Computed values

formula, space group, system, functional, "E_em (radiative h⁺ capture, initial charge 0) [eV]"
Bi4Ge3O12, I-43d, interstitial Ge, r²SCAN with HSE06 band edges, 0.90